DFT results

SOGGA gives KRhSe₂ [C2/m, #12] a volume of 22.4 Å³/atom.
MS2 gives MgGeAsP [I212121] a volume of 23.3 Å³/atom.